First-principles data

compound; symmetry; case; method; remark; result; expt.
γ-Ge3N4; Fd-3m; -; DFT (r2SCAN); -; calculated minimum vertical band gap 2.658 eV; -
Ca2OTe; R-3m; -; DFT (LDA); doubtful; average electron effective mass 0.28 m_e; -
Pb2Se2VO8Cl; P21; +0.75% shear strain between [010] and [100]; DFT (r2SCAN); -; calculated band-gap energy 1.55 eV; unstrained Pb2Se2VO8Cl (monoclinic): band gap = 2.41 eV
Ca2ScNbO6; P4/mmm; -; DFT-PBE; -; formation energy from the elements -3.00 eV per atom; -